Relaxed structures from a DFT study of a neutral Bi atom on Si's site in clean Si(001)-2×1, strained by +3.0% in its plane

They can include metastable forms and reference structures, such as a clean host or a free molecule. Learned potentials proposed many of the starting structures, and made any amorphous part.

A slab (BiH32Si223, net moment 1 μB), relaxed in r2SCAN+rVV10 with the first 64 atoms held:
256
Lattice="15.836 0 0 0 15.836 0 0 0 30" pbc="T T F"
H 1.154 1.98 6
H 2.805 1.98 6
H 5.113 1.98 6
H 6.764 1.98 6
H 9.072 1.98 6
H 10.723 1.98 6
H 13.031 1.98 6
H 14.682 1.98 6
H 1.154 5.939 6
H 2.805 5.939 6
H 5.113 5.939 6
H 6.764 5.939 6
H 9.072 5.939 6
H 10.723 5.939 6
H 13.031 5.939 6
H 14.682 5.939 6
H 1.154 9.898 6
H 2.805 9.898 6
H 5.113 9.898 6
H 6.764 9.898 6
H 9.072 9.898 6
H 10.723 9.898 6
H 13.031 9.898 6
H 14.682 9.898 6
H 1.154 13.857 6
H 2.805 13.857 6
H 5.113 13.857 6
H 6.764 13.857 6
H 9.072 13.857 6
H 10.723 13.857 6
H 13.031 13.857 6
H 14.682 13.857 6
Si 0 1.98 6.942
Si 3.959 1.98 6.942
Si 7.918 1.98 6.942
Si 11.877 1.98 6.942
Si 0 5.939 6.942
Si 3.959 5.939 6.942
Si 7.918 5.939 6.942
Si 11.877 5.939 6.942
Si 0 9.898 6.942
Si 3.959 9.898 6.942
Si 7.918 9.898 6.942
Si 11.877 9.898 6.942
Si 0 13.857 6.942
Si 3.959 13.857 6.942
Si 7.918 13.857 6.942
Si 11.877 13.857 6.942
Si 0 0 8.273
Si 3.959 0 8.273
Si 7.918 0 8.273
Si 11.877 0 8.273
Si 0 3.959 8.273
Si 3.959 3.959 8.273
Si 7.918 3.959 8.273
Si 11.877 3.959 8.273
Si 0 7.918 8.273
Si 3.959 7.918 8.273
Si 7.918 7.918 8.273
Si 11.877 7.918 8.273
Si 0 11.877 8.273
Si 3.959 11.877 8.273
Si 7.918 11.877 8.273
Si 11.877 11.877 8.273
Si 1.98 0 9.598
Si 5.939 0 9.604
Si 9.898 0 9.597
Si 13.856 0 9.604
Si 1.979 3.959 9.597
Si 5.939 3.959 9.604
Si 9.897 3.959 9.597
Si 13.856 3.959 9.604
Si 1.98 7.918 9.597
Si 5.939 7.918 9.604
Si 9.898 7.918 9.597
Si 13.856 7.918 9.604
Si 1.98 11.877 9.597
Si 5.939 11.877 9.604
Si 9.897 11.877 9.597
Si 13.856 11.877 9.604
Si 1.98 1.98 10.923
Si 5.939 1.979 10.935
Si 9.897 1.979 10.922
Si 13.856 1.979 10.935
Si 1.98 5.939 10.922
Si 5.939 5.939 10.935
Si 9.897 5.939 10.922
Si 13.856 5.939 10.935
Si 1.98 9.898 10.923
Si 5.939 9.898 10.935
Si 9.897 9.898 10.922
Si 13.856 9.898 10.936
Si 1.98 13.856 10.923
Si 5.939 13.856 10.935
Si 9.897 13.856 10.922
Si 13.855 13.856 10.935
Si 0.008 1.979 12.256
Si 3.953 1.98 12.257
Si 7.926 1.979 12.257
Si 11.868 1.979 12.257
Si 0.008 5.939 12.255
Si 3.952 5.939 12.256
Si 7.926 5.939 12.257
Si 11.868 5.939 12.256
Si 0.008 9.898 12.257
Si 3.953 9.898 12.257
Si 7.926 9.897 12.258
Si 11.868 9.899 12.257
Si 0.006 13.856 12.254
Si 3.953 13.856 12.258
Si 7.926 13.856 12.257
Si 11.867 13.856 12.257
Si 3.949 0.001 13.585
Si 7.927 0 13.586
Si 11.861 -0.001 13.585
Si 0.013 3.959 13.583
Si 3.952 3.96 13.585
Si 7.931 3.959 13.585
Si 11.867 3.959 13.584
Si 0.007 7.918 13.584
Si 3.947 7.918 13.583
Si 7.926 7.917 13.586
Si 11.862 7.919 13.584
Si 0.012 11.878 13.584
Si 3.954 11.877 13.587
Si 7.932 11.877 13.586
Si 11.867 11.878 13.587
Si 0.008 15.834 13.583
Si 5.938 0.001 14.891
Si 9.893 0 14.941
Si 1.983 3.959 14.935
Si 5.943 3.959 14.891
Si 9.899 3.959 14.938
Si 13.859 3.959 14.885
Si 1.977 7.919 14.936
Si 5.935 7.918 14.888
Si 9.894 7.918 14.941
Si 13.851 7.918 14.886
Si 1.983 11.88 14.934
Si 5.945 11.878 14.893
Si 9.899 11.877 14.942
Si 13.859 11.877 14.889
Si 1.978 15.833 14.933
Si 13.852 15.833 14.885
Si 5.941 1.981 16.21
Si 13.855 1.977 16.198
Si 5.939 5.94 16.208
Si 13.852 5.939 16.202
Si 5.94 9.895 16.208
Si 13.853 9.896 16.206
Si 5.944 13.859 16.211
Si 13.86 13.856 16.205
Si 1.976 1.976 16.268
Si 9.897 1.981 16.279
Si 1.978 5.939 16.274
Si 9.897 5.937 16.279
Si 1.975 9.9 16.271
Si 9.895 9.897 16.282
Si 1.988 13.857 16.277
Si 9.898 13.857 16.282
Si 3.992 1.969 17.561
Si 7.882 1.983 17.578
Si 11.918 1.979 17.565
Si 15.795 1.975 17.558
Si 3.996 5.939 17.569
Si 7.88 5.94 17.573
Si 11.913 5.934 17.572
Si 15.793 5.938 17.562
Si 3.991 9.909 17.56
Si 7.878 9.896 17.578
Si 11.913 9.894 17.574
Si 15.795 9.898 17.566
Si 4.005 13.858 17.576
Si 7.882 13.861 17.58
Si 11.919 13.857 17.569
Si 15.807 13.857 17.564
Si 4.038 0.002 18.907
Si 7.896 0.006 18.911
Si 11.951 0.002 18.893
Si 15.815 -0.001 18.89
Si 3.976 3.948 18.884
Si 7.854 3.967 18.907
Si 11.915 3.954 18.899
Si 15.754 3.954 18.88
Si 4.006 7.932 18.881
Si 7.885 7.913 18.909
Si 11.935 7.911 18.904
Si 15.79 7.917 18.891
Si 3.997 11.878 18.903
Si 7.849 11.877 18.904
Si 11.915 11.876 18.896
Si 15.781 11.879 18.891
Si 2.011 0.007 20.116
Si 9.937 0.008 20.121
Si 1.937 3.951 20.091
Si 9.885 3.951 20.122
Si 1.986 7.913 20.106
Si 9.915 7.924 20.141
Si 1.964 11.877 20.117
Si 9.878 11.884 20.107
Si 13.893 0 20.322
Si 5.898 3.931 20.323
Si 13.837 3.953 20.34
Si 5.939 7.949 20.317
Si 13.87 7.903 20.34
Si 13.848 11.882 20.325
Si 5.975 0.013 20.354
Si 5.918 11.882 20.353
Si 1.983 1.986 21.398
Si 9.93 1.981 21.42
Si 1.916 5.929 21.372
Si 9.986 5.925 21.393
Si 1.998 9.897 21.4
Si 9.916 9.916 21.412
Si 2.004 13.855 21.406
Si 9.91 13.859 21.398
Si 5.718 5.947 21.602
Si 13.881 1.969 21.704
Si 13.851 5.925 21.727
Si 5.947 9.899 21.735
Si 13.849 9.9 21.686
Si 5.959 13.869 21.726
Si 13.847 13.86 21.695
Si 5.966 1.985 21.753
Si 3.841 1.905 22.92
Si 11.803 1.861 22.905
Si 8.094 2.026 22.945
Si 0.131 2.092 22.919
Si 0.102 5.818 22.926
Si 3.729 6.026 22.901
Si 11.77 5.997 22.95
Si 3.839 9.791 22.917
Si 11.781 9.824 22.918
Si 0.105 9.911 22.877
Si 8.056 10.095 22.929
Si 0.109 13.843 22.879
Si 8.062 13.767 22.915
Si 11.764 13.947 22.91
Si 3.855 13.956 22.912
Bi 7.942 5.824 23.165
Si 1.035 0.044 23.608
Si 2.906 3.947 23.617
Si 1.022 7.87 23.604
Si 10.888 11.887 23.605
Si 8.975 15.802 23.573
Si 10.957 3.893 23.663
Si 9.1 8.163 23.664
Si 3.147 11.876 23.74
Si 0.859 11.877 23.936
Si 3.252 0.012 24.246
Si 0.686 3.954 24.312
Si 3.235 7.908 24.278
Si 11.304 7.943 24.327
Si 8.66 11.931 24.317
Si 11.193 15.824 24.284
Si 8.798 3.635 24.615

A slab (BiH32Si223, net moment 3 μB), relaxed in r2SCAN+rVV10 with the first 64 atoms held:
256
Lattice="15.836 0 0 0 15.836 0 0 0 30" pbc="T T F"
H 1.154 1.98 6
H 2.805 1.98 6
H 5.113 1.98 6
H 6.764 1.98 6
H 9.072 1.98 6
H 10.723 1.98 6
H 13.031 1.98 6
H 14.682 1.98 6
H 1.154 5.939 6
H 2.805 5.939 6
H 5.113 5.939 6
H 6.764 5.939 6
H 9.072 5.939 6
H 10.723 5.939 6
H 13.031 5.939 6
H 14.682 5.939 6
H 1.154 9.898 6
H 2.805 9.898 6
H 5.113 9.898 6
H 6.764 9.898 6
H 9.072 9.898 6
H 10.723 9.898 6
H 13.031 9.898 6
H 14.682 9.898 6
H 1.154 13.857 6
H 2.805 13.857 6
H 5.113 13.857 6
H 6.764 13.857 6
H 9.072 13.857 6
H 10.723 13.857 6
H 13.031 13.857 6
H 14.682 13.857 6
Si 0 1.98 6.942
Si 3.959 1.98 6.942
Si 7.918 1.98 6.942
Si 11.877 1.98 6.942
Si 0 5.939 6.942
Si 3.959 5.939 6.942
Si 7.918 5.939 6.942
Si 11.877 5.939 6.942
Si 0 9.898 6.942
Si 3.959 9.898 6.942
Si 7.918 9.898 6.942
Si 11.877 9.898 6.942
Si 0 13.857 6.942
Si 3.959 13.857 6.942
Si 7.918 13.857 6.942
Si 11.877 13.857 6.942
Si 0 0 8.273
Si 3.959 0 8.273
Si 7.918 0 8.273
Si 11.877 0 8.273
Si 0 3.959 8.273
Si 3.959 3.959 8.273
Si 7.918 3.959 8.273
Si 11.877 3.959 8.273
Si 0 7.918 8.273
Si 3.959 7.918 8.273
Si 7.918 7.918 8.273
Si 11.877 7.918 8.273
Si 0 11.877 8.273
Si 3.959 11.877 8.273
Si 7.918 11.877 8.273
Si 11.877 11.877 8.273
Si 1.98 0 9.597
Si 5.939 0 9.604
Si 9.897 0 9.597
Si 13.856 0 9.604
Si 1.98 3.959 9.597
Si 5.939 3.959 9.604
Si 9.898 3.959 9.597
Si 13.857 3.959 9.604
Si 1.979 7.918 9.597
Si 5.939 7.918 9.604
Si 9.897 7.918 9.597
Si 13.856 7.918 9.604
Si 1.98 11.877 9.598
Si 5.939 11.877 9.604
Si 9.898 11.877 9.597
Si 13.856 11.877 9.604
Si 1.98 1.979 10.922
Si 5.939 1.98 10.935
Si 9.897 1.98 10.922
Si 13.856 1.979 10.935
Si 1.98 5.939 10.922
Si 5.939 5.938 10.935
Si 9.897 5.939 10.923
Si 13.856 5.938 10.935
Si 1.98 9.897 10.923
Si 5.939 9.897 10.935
Si 9.897 9.897 10.923
Si 13.856 9.897 10.935
Si 1.98 13.857 10.923
Si 5.939 13.857 10.935
Si 9.897 13.856 10.922
Si 13.855 13.857 10.934
Si 0.008 1.979 12.256
Si 3.953 1.98 12.257
Si 7.926 1.98 12.257
Si 11.869 1.98 12.257
Si 0.008 5.938 12.256
Si 3.952 5.939 12.256
Si 7.925 5.938 12.257
Si 11.869 5.939 12.257
Si 0.008 9.897 12.257
Si 3.952 9.897 12.257
Si 7.925 9.897 12.257
Si 11.869 9.897 12.257
Si 0.006 13.857 12.254
Si 3.953 13.857 12.257
Si 7.926 13.856 12.257
Si 11.868 13.857 12.256
Si 0.012 -0.001 13.583
Si 3.954 0.001 13.586
Si 7.932 0 13.584
Si 11.867 0 13.585
Si 0.008 3.959 13.585
Si 3.946 3.96 13.584
Si 7.926 3.959 13.586
Si 11.863 3.96 13.584
Si 0.014 7.916 13.584
Si 3.952 7.918 13.586
Si 7.929 7.917 13.586
Si 11.87 7.918 13.587
Si 0.008 11.878 13.582
Si 3.949 11.877 13.584
Si 7.927 11.876 13.585
Si 11.862 11.878 13.584
Si 5.946 -0.001 14.891
Si 9.899 0 14.939
Si 13.859 0 14.887
Si 1.977 3.959 14.936
Si 5.935 3.959 14.889
Si 9.894 3.96 14.939
Si 13.852 3.96 14.887
Si 1.983 7.918 14.937
Si 5.941 7.918 14.894
Si 9.899 7.918 14.937
Si 13.862 7.917 14.89
Si 1.977 11.88 14.933
Si 5.937 11.876 14.891
Si 9.894 11.876 14.939
Si 13.852 11.879 14.885
Si 1.982 15.833 14.933
Si 5.939 1.981 16.207
Si 13.852 1.98 16.204
Si 5.937 5.935 16.211
Si 13.855 5.936 16.208
Si 5.94 9.898 16.212
Si 13.858 9.901 16.202
Si 5.944 13.855 16.209
Si 13.86 13.857 16.204
Si 1.974 1.976 16.27
Si 9.895 1.981 16.279
Si 1.978 5.937 16.277
Si 9.897 5.94 16.278
Si 1.976 9.902 16.27
Si 9.897 9.895 16.277
Si 1.988 13.856 16.275
Si 9.898 13.856 16.278
Si 3.991 1.967 17.559
Si 7.879 1.982 17.575
Si 11.912 1.982 17.571
Si 15.793 1.979 17.565
Si 3.993 5.936 17.574
Si 7.881 5.939 17.573
Si 11.912 5.942 17.572
Si 15.798 5.937 17.57
Si 3.989 9.909 17.564
Si 7.883 9.895 17.577
Si 11.917 9.896 17.563
Si 15.799 9.905 17.566
Si 4.005 13.855 17.574
Si 7.884 13.852 17.575
Si 11.918 13.855 17.566
Si 15.806 13.857 17.562
Si 7.851 0 18.897
Si 11.913 0 18.892
Si 15.777 -0.002 18.888
Si 4.002 3.939 18.886
Si 7.885 3.965 18.906
Si 11.932 3.965 18.901
Si 15.791 3.953 18.898
Si 3.976 7.93 18.885
Si 7.855 7.912 18.907
Si 11.916 7.923 18.899
Si 15.761 7.923 18.887
Si 4.036 11.88 18.909
Si 7.897 11.871 18.907
Si 11.949 11.873 18.887
Si 15.817 11.886 18.896
Si 3.999 15.834 18.902
Si 1.962 -0.001 20.112
Si 1.985 3.948 20.121
Si 9.913 3.954 20.14
Si 1.943 7.927 20.1
Si 9.885 7.926 20.123
Si 2.012 11.883 20.128
Si 9.936 11.869 20.118
Si 9.878 15.83 20.104
Si 5.941 3.928 20.314
Si 13.865 3.973 20.337
Si 5.898 7.947 20.323
Si 13.838 7.924 20.34
Si 5.977 11.864 20.35
Si 13.887 11.877 20.317
Si 5.923 15.83 20.346
Si 13.845 15.831 20.322
Si 1.993 1.96 21.416
Si 9.913 1.961 21.41
Si 1.92 5.944 21.377
Si 9.986 5.951 21.393
Si 1.987 9.895 21.404
Si 9.929 9.897 21.42
Si 2.005 13.876 21.418
Si 9.909 13.854 21.393
Si 5.714 5.929 21.599
Si 5.954 1.975 21.726
Si 13.839 1.978 21.681
Si 13.85 5.95 21.725
Si 13.881 9.911 21.7
Si 5.966 13.846 21.717
Si 13.839 13.85 21.688
Si 5.962 9.894 21.752
Si 8.056 1.779 22.928
Si 0.083 1.973 22.886
Si 3.856 2.081 22.918
Si 11.775 2.054 22.918
Si 3.731 5.843 22.903
Si 11.771 5.878 22.95
Si 0.104 6.048 22.916
Si 0.132 9.798 22.912
Si 8.092 9.851 22.943
Si 3.842 9.988 22.923
Si 11.804 10.015 22.903
Si 3.872 13.756 22.914
Si 11.761 13.766 22.907
Si 0.092 13.859 22.883
Si 8.064 13.945 22.912
Bi 7.939 6.051 23.163
Si 1.01 3.993 23.609
Si 2.919 7.935 23.599
Si 1.034 11.844 23.612
Si 8.973 11.908 23.57
Si 10.883 15.825 23.599
Si 9.096 3.712 23.661
Si 10.957 7.983 23.657
Si 3.16 15.834 23.696
Si 0.823 15.834 23.951
Si 11.298 3.933 24.328
Si 3.234 3.958 24.292
Si 0.703 7.922 24.281
Si 3.259 11.877 24.276
Si 11.191 11.888 24.277
Si 8.657 15.78 24.318
Si 8.798 8.241 24.609

A slab (BiH32Si223, net moment 1 μB), relaxed in r2SCAN+rVV10 with the first 64 atoms held:
256
Lattice="15.836 0 0 0 15.836 0 0 0 30" pbc="T T F"
H 1.154 1.98 6
H 2.805 1.98 6
H 5.113 1.98 6
H 6.764 1.98 6
H 9.072 1.98 6
H 10.723 1.98 6
H 13.031 1.98 6
H 14.682 1.98 6
H 1.154 5.939 6
H 2.805 5.939 6
H 5.113 5.939 6
H 6.764 5.939 6
H 9.072 5.939 6
H 10.723 5.939 6
H 13.031 5.939 6
H 14.682 5.939 6
H 1.154 9.898 6
H 2.805 9.898 6
H 5.113 9.898 6
H 6.764 9.898 6
H 9.072 9.898 6
H 10.723 9.898 6
H 13.031 9.898 6
H 14.682 9.898 6
H 1.154 13.857 6
H 2.805 13.857 6
H 5.113 13.857 6
H 6.764 13.857 6
H 9.072 13.857 6
H 10.723 13.857 6
H 13.031 13.857 6
H 14.682 13.857 6
Si 0 1.98 6.942
Si 3.959 1.98 6.942
Si 7.918 1.98 6.942
Si 11.877 1.98 6.942
Si 0 5.939 6.942
Si 3.959 5.939 6.942
Si 7.918 5.939 6.942
Si 11.877 5.939 6.942
Si 0 9.898 6.942
Si 3.959 9.898 6.942
Si 7.918 9.898 6.942
Si 11.877 9.898 6.942
Si 0 13.857 6.942
Si 3.959 13.857 6.942
Si 7.918 13.857 6.942
Si 11.877 13.857 6.942
Si 0 0 8.273
Si 3.959 0 8.273
Si 7.918 0 8.273
Si 11.877 0 8.273
Si 0 3.959 8.273
Si 3.959 3.959 8.273
Si 7.918 3.959 8.273
Si 11.877 3.959 8.273
Si 0 7.918 8.273
Si 3.959 7.918 8.273
Si 7.918 7.918 8.273
Si 11.877 7.918 8.273
Si 0 11.877 8.273
Si 3.959 11.877 8.273
Si 7.918 11.877 8.273
Si 11.877 11.877 8.273
Si 1.98 0 9.597
Si 5.939 0 9.604
Si 9.897 0 9.597
Si 13.856 0 9.604
Si 1.98 3.959 9.597
Si 5.939 3.959 9.604
Si 9.898 3.959 9.597
Si 13.856 3.959 9.604
Si 1.979 7.918 9.597
Si 5.939 7.918 9.604
Si 9.897 7.918 9.597
Si 13.856 7.918 9.604
Si 1.98 11.877 9.598
Si 5.939 11.877 9.604
Si 9.897 11.877 9.597
Si 13.856 11.877 9.604
Si 1.98 1.979 10.923
Si 5.939 1.98 10.935
Si 9.897 1.979 10.922
Si 13.856 1.979 10.936
Si 1.98 5.938 10.922
Si 5.939 5.938 10.935
Si 9.897 5.938 10.922
Si 13.856 5.938 10.935
Si 1.98 9.898 10.922
Si 5.939 9.898 10.935
Si 9.897 9.898 10.922
Si 13.856 9.898 10.935
Si 1.98 13.857 10.923
Si 5.939 13.857 10.935
Si 9.897 13.857 10.922
Si 13.855 13.857 10.934
Si 0.008 1.979 12.257
Si 3.953 1.979 12.257
Si 7.926 1.979 12.258
Si 11.868 1.979 12.258
Si 0.008 5.938 12.255
Si 3.952 5.939 12.256
Si 7.926 5.938 12.257
Si 11.868 5.939 12.256
Si 0.008 9.898 12.256
Si 3.953 9.898 12.256
Si 7.926 9.898 12.257
Si 11.868 9.898 12.257
Si 0.006 13.857 12.254
Si 3.953 13.857 12.257
Si 7.926 13.856 12.257
Si 11.867 13.858 12.257
Si 0.012 -0.001 13.584
Si 3.954 0.001 13.587
Si 7.932 0 13.586
Si 11.867 0 13.587
Si 0.008 3.959 13.585
Si 3.947 3.96 13.584
Si 7.927 3.959 13.586
Si 11.862 3.959 13.585
Si 0.013 7.917 13.583
Si 3.953 7.918 13.585
Si 7.931 7.917 13.585
Si 11.867 7.918 13.584
Si 0.008 11.879 13.582
Si 3.949 11.877 13.584
Si 7.927 11.877 13.586
Si 11.861 11.879 13.584
Si 5.945 -0.001 14.893
Si 9.899 0 14.942
Si 13.859 0 14.889
Si 1.977 3.958 14.936
Si 5.935 3.959 14.889
Si 9.894 3.959 14.941
Si 13.851 3.959 14.887
Si 1.983 7.918 14.935
Si 5.943 7.918 14.891
Si 9.899 7.918 14.938
Si 13.859 7.918 14.885
Si 1.978 11.88 14.932
Si 5.938 11.876 14.891
Si 9.893 11.877 14.941
Si 13.852 11.88 14.884
Si 1.983 15.833 14.934
Si 5.94 1.982 16.208
Si 13.853 1.98 16.205
Si 5.939 5.937 16.208
Si 13.852 5.938 16.203
Si 5.941 9.897 16.209
Si 13.855 9.899 16.197
Si 5.945 13.854 16.211
Si 13.86 13.857 16.206
Si 1.975 1.976 16.271
Si 9.895 1.98 16.283
Si 1.978 5.938 16.274
Si 9.897 5.94 16.279
Si 1.977 9.901 16.268
Si 9.897 9.896 16.279
Si 1.989 13.856 16.276
Si 9.898 13.856 16.282
Si 3.992 1.967 17.56
Si 7.878 1.982 17.578
Si 11.914 1.982 17.574
Si 15.795 1.979 17.566
Si 3.996 5.937 17.569
Si 7.88 5.939 17.574
Si 11.913 5.942 17.572
Si 15.794 5.939 17.562
Si 3.992 9.907 17.561
Si 7.882 9.896 17.578
Si 11.918 9.897 17.564
Si 15.795 9.903 17.558
Si 4.006 13.854 17.576
Si 7.883 13.853 17.58
Si 11.919 13.855 17.569
Si 15.808 13.856 17.563
Si 7.849 0.001 18.904
Si 11.915 0 18.896
Si 4.006 3.945 18.883
Si 7.884 3.965 18.908
Si 11.935 3.965 18.904
Si 15.79 3.96 18.891
Si 3.976 7.929 18.884
Si 7.854 7.912 18.907
Si 11.914 7.923 18.898
Si 15.754 7.923 18.88
Si 4.038 11.874 18.907
Si 7.897 11.871 18.911
Si 11.952 11.873 18.892
Si 15.816 11.878 18.89
Si 3.998 15.834 18.903
Si 15.781 15.834 18.89
Si 1.985 3.962 20.107
Si 9.914 3.953 20.14
Si 1.937 7.926 20.091
Si 9.884 7.927 20.122
Si 2.011 11.868 20.117
Si 9.937 11.869 20.122
Si 1.965 15.834 20.116
Si 9.878 15.83 20.107
Si 5.94 3.928 20.318
Si 13.87 3.974 20.339
Si 5.898 7.946 20.324
Si 13.837 7.925 20.339
Si 13.892 11.876 20.321
Si 13.849 15.831 20.324
Si 5.975 11.864 20.354
Si 5.919 15.831 20.353
Si 1.997 1.978 21.4
Si 9.917 1.963 21.412
Si 1.914 5.948 21.371
Si 9.986 5.951 21.391
Si 1.982 9.89 21.399
Si 9.93 9.896 21.422
Si 2.005 13.856 21.407
Si 9.912 13.854 21.397
Si 5.719 5.93 21.603
Si 5.948 1.979 21.736
Si 13.849 1.977 21.685
Si 13.85 5.953 21.726
Si 13.881 9.909 21.703
Si 5.959 13.844 21.726
Si 13.848 13.852 21.694
Si 5.965 9.892 21.753
Si 8.057 1.782 22.931
Si 0.105 1.966 22.876
Si 3.838 2.087 22.915
Si 11.783 2.056 22.918
Si 3.728 5.854 22.899
Si 11.771 5.882 22.948
Si 0.1 6.059 22.926
Si 0.13 9.787 22.919
Si 8.093 9.849 22.946
Si 3.842 9.975 22.922
Si 11.803 10.018 22.907
Si 3.855 13.753 22.914
Si 11.765 13.767 22.91
Si 0.11 13.868 22.878
Si 8.063 13.944 22.913
Bi 7.944 6.051 23.166
Si 1.017 4.007 23.602
Si 2.906 7.934 23.615
Si 1.039 11.832 23.605
Si 8.976 11.909 23.573
Si 10.895 15.827 23.607
Si 3.143 -0.001 23.733
Si 9.11 3.712 23.663
Si 10.959 7.985 23.665
Si 0.857 -0.001 23.934
Si 11.313 3.937 24.332
Si 3.23 3.971 24.272
Si 0.686 7.924 24.31
Si 3.255 11.865 24.255
Si 11.195 11.89 24.288
Si 8.666 15.78 24.312
Si 8.799 8.24 24.614
